Computed values

crystal & case & method & remark & optical permittivity ε$_{opt}$ \\
\hline
siderite (iron carbonate) & structure from r2SCAN with the rVV10 vdW correction & HSE06 hybrid DFT & on the structure from r²SCAN+rVV10 & 3.25 \\